DFT results

Formula & Symmetry & Case & Functional & Ionization energy [eV] \\
\hline
(100)-oriented SrTeF₆ surface & C2/m, #12 & 13.4 Å film & GGA-PBEsol & 7.17 \\